Formula, System, Functional, Remark, Eb = E_slab + E_atom − E_slab+atom [eV]
Bi_1 on clean RuAl(110), unreacted with the surface, RPBE, the same calculation in r2SCAN+rVV10 missed its lab check, 3.22
single copper atom supported on bare m-WO₃(001), unreacted with the surface, HSE06+D3(BJ)//r²SCAN+rVV10, the same calculation in r2SCAN+rVV10 missed its lab check; the program warned about an electronic state, 2.67
isolated Nb adatom on single-layer MoTe₂, unreacted with the surface, HSE06+D3(BJ)//r²SCAN+rVV10, the same calculation in r2SCAN+rVV10 missed its lab check; rests on an intact structure that is metastable against reacting with the surface, 2.48
individual bismuth adatom on the surface of monolayer 1T-SnS₂, unreacted with the surface, rev-vdW-DF2, the same calculation in r2SCAN+rVV10 missed its lab check; the intact adatom is only metastable, 1.41
a single W adatom on bare GaAs(110), including any reaction with the surface, r²SCAN+rVV10, "this method missed its lab check; may include a change of the surface itself; an atom lies within the surface; it reacts with the surface, and a lower structure may well be missing", 4.79
"a single Nb adatom on Mo(110), with half a layer of O in threefold hollows (2×1)", including any reaction with the surface, DFT-PBEsol, "the same calculation in r2SCAN+rVV10 missed its lab check; it reacts with the surface, and a lower structure may well be missing; the program warned about an electronic state", 6.48
Re_1 on clean TiC(100), unreacted with the surface, r²SCAN+rVV10, this method missed its lab check, 4.63
Fe_1 on clean NiAl(110), unreacted with the surface, RPBE, the same calculation in r2SCAN+rVV10 missed its lab check, 2.88
individual Sn adatom on the (2×1) reconstruction of Si(100) with all dimer atoms singly H-terminated, unreacted with the surface, r²SCAN+rVV10, this method missed its lab check; the intact adatom is only metastable, 1.04
Nb_1 on clean MgO(100), unreacted with the surface, DFT-PBEsol, the same calculation in r2SCAN+rVV10 missed its lab check; the program warned about an electronic state, 1.74
single Sb adatom on bare C54-TiSi2(001), including any reaction with the surface, RPBE, "the same calculation in r2SCAN+rVV10 missed its lab check; it reacts with the surface, and a lower structure may well be missing; the thin slab distorts; the surface is metastable, as it has a lower form", 3.41